DFT results

We ran r2SCAN+SOC on a neutral vacant palladium site (next to 2 Ca and 10 Pd) in CaPd₇ (Fm3̄m, No. 225) (32-atom cell, Pd-rich) (remark: doubtful) and found that its energy of formation is 1.0 eV.
When a neutral S vacancy (site 1 of 5) in Cd4Zn4S5Te3 (P3m1) (48-atom cell, from the pure elements) is calculated with LDA (remark: doubtful: it includes the strain energy of another functional's geometry), the energy of formation is 3.4 eV.
When a neutral vacant oxygen site (next to 2 Ir and 4 Li) in Li₃IrO₄ (P1̄, No. 2) (32-atom cell, from the pure elements) is calculated with r²SCAN, the energy of formation is 3.2 eV.
We ran HSE06 on a neutral vacant palladium site in Na₂PdH₄ (I4/mmm, No. 139) (28-atom cell, from the pure elements) (remark: doubtful: it includes the strain energy of another functional's geometry) and found that its energy of formation is 2.4 eV.
When neutral sulfur on the tin site (site 3 of 3) in HfSn₃S₆Se₂ (P3m1, No. 156) (36-atom cell, from the pure elements) is calculated with r2SCAN+rVV10 (remark: doubtful: it includes the strain energy of another functional's geometry), the energy of formation is 3.5 eV.
When a neutral Bi interstitial in Ge2BiGaTe5 (R3m) (36-atom cell, from the pure elements) is calculated with r2SCAN+rVV10, the energy of formation is 0.4 eV.
We ran MACE-MPA-0 (machine-learned potential) on a neutral vacant gold site in Pd₂Au₂AgCu₂ (C2/m, No. 12) (28-atom cell, from the pure elements) and found that its energy of formation is 1.2 eV.
We ran r²SCAN on a neutral Sc vacancy in ScRhCoIn (F-43m) (32-atom cell, from the pure elements) and found that its energy of formation is 4.2 eV.
We ran SevenNet-l3i5 (machine-learned potential) on a neutral vacant aluminum site in Pt₅AlSn (P4/mmm, No. 123) (28-atom cell, from the pure elements) and found that its energy of formation is 3.9 eV.
When a neutral vacant silver site (10-fold site) in Ag₅Ge₂O₆ (P3̄1m, No. 162) (39-atom cell, from the pure elements) is calculated with MACE-MPA-0 (machine-learned potential), the energy of formation is -0.4 eV.
We ran HSE06 on neutral selenium on the iodine site (site 1 of 2) in Ba₄PdSeI₂ (P2/m, No. 10) (32-atom cell, from the pure elements) (remark: doubtful: it includes the strain energy of another functional's geometry) and found that its energy of formation is -1.1 eV.
When a neutral native oxygen interstitial in YCd₂BiO₆ (R3, No. 146) (30-atom cell, from the pure elements) is calculated with vdW-DF2 (remark: doubtful: it includes the strain energy of another functional's geometry), the energy of formation is 1.7 eV.